First-principles data

Al₃SbTe₃ (Pmm2)
functional: r2SCAN+D4
shear modulus: 21 GPa
Young's modulus: 52 GPa

BeZnSi₂P₄ (I4̄)
functional: hybrid DFT (HSE06)
calculated direct gap Eg^dir: 1.95 eV

LiCuCdGeS₄ (Pc)
functional: DFT (r2SCAN)
E_form: -0.76 eV per atom

In2(CN2)3 (P321), (10-10) surface
functional: r2SCAN+rVV10
surface energy σ: 0.79 J m⁻²

BaCuMgInSe₄ (I4̄)
functional: DFT (r2SCAN)
E_form: -1.16 eV per atom

Be₂ZrTiTe₂ (Amm2)
functional: r2SCAN+rVV10
bulk modulus B: 50 GPa

DySe2 (P4/nmm)
functional: DFT (r2SCAN)
remark: 4f moments left out
magnetic moment per atom: 0.00 μB/atom

Gd₂NH (R3̄m), (101̄4)-oriented surface
functional: DFT (r2SCAN)
work function Φ: 2.90 eV

Ge7Si9 (P1)
functional: DFT (r2SCAN)
volume per atom: 21.2 Å^3/atom

Nb3AsS6 (P6322), (0001) surface, another cut
functional: DFT (r2SCAN)
surface energy σ: 0.44 J m⁻²

Rb₂ZnSe₂ (Ibam)
functional: r2SCAN+rVV10
bulk modulus B: 25 GPa

fergusonite yttrium tantalate (C2/c)
functional: DFT (r2SCAN)
elongation of the Wulff polyhedron: 1.17
flatness of the Wulff polyhedron: 1.39
Wulff area fraction of the main facet family: 32 %
average surface energy of the equilibrium crystal shape: 1.10 J m⁻²
formation energy of a 5 nm nanoparticle: -3.449 eV per atom
sphericity of the Wulff shape: 0.90